MnSn2 (I4/mcm): theory against experiment

Formation energy. Calculations give -0.006 eV/atom with optB86b-vdW, 0.029 eV/atom with DFT-PBE, 0.029 eV/atom with hybrid DFT (HSE06), 0.017 eV/atom with BEEF-vdW, 0.043 eV/atom with DFT (LDA), -0.051 eV/atom with DFT-PBEsol, -0.029 eV/atom with r2SCAN+D3, -0.043 eV/atom with AM05, 0.019 eV/atom with r2SCAN, corrected for spin-orbit coupling, 0.162 eV/atom with B3LYP, 0.038 eV/atom with PBE0, 0.015 eV/atom with DFT (r2SCAN), 0.03 eV/atom with RPBE and 0.029 eV/atom with revPBE. In the lab it is -27.4 kJ/mol, or -0.0947 eV/atom (formation enthalpy, tetragonal, 298 K).